Simulation summary

GFN1-xTB (tight binding) predicts that tetragonal In₄P₂AsSb [P-4m2, No. 115] (biaxial ε∥ = +0.75%, (001) plane) (remark: without LO-TO splitting) has an ω_max(Γ) of 328 cm^-1.

HSE06@PBE predicts that hexagonal GST-147 [P-3m1, No. 164] (ε = +1% along [0001], all other strain components zero) (remark: doubtful: the step to a band edge, which was taken from another method's bands, may not hold here) has a theoretical direct gap Eg,dir of 0.338 eV.